Simulation summary

r2SCAN run on Zr2Fe3Si (space group P63/mmc) finished: calculated energy gap = 0.00 eV
r2SCAN+U run on MgTiO3 (magnesium titanium trioxide) (space group P-31c, trigonal), nonmagnetic calculation finished: calculated energy gap = 3.56 eV; vs experiment: MgTiO3 (geikielite, R-3): band gap = 3.7 eV
HSEsol run on InGaSnCl6 (space group Pna2_1, orthorhombic) finished: calculated energy gap = 4.17 eV
HSE06 run on BaYb4O5 (space group R-3m, rhombohedral) finished: calculated energy gap = 0.00 eV
r2SCAN+rVV10 run on KCu2F4 (space group P-1, triclinic) finished: calculated energy gap = 0.00 eV
PBE run on Sr2RhSbO6 (space group P2_1/c, monoclinic) finished: calculated energy gap = 0.45 eV
r2SCAN+rVV10 run on Y3AgRh2Te4 (space group I-42d, tetragonal) finished: calculated energy gap = 1.09 eV
r2SCAN run on CsCuCo2O6 (space group P-1, triclinic) finished: calculated energy gap = 0.41 eV
HSE06 run on SrMg2Al2N4 (space group Cm, monoclinic) finished: calculated energy gap = 3.67 eV
r2SCAN run on La5Ni2Sn (space group Fmmm) finished: calculated energy gap = 0.00 eV
r2SCAN run on LiY2Tl (space group Fm-3m, cubic) finished: calculated energy gap = 0.00 eV
HSE06 run on NaSnN (space group P6_3mc, hexagonal) finished: calculated energy gap = 1.74 eV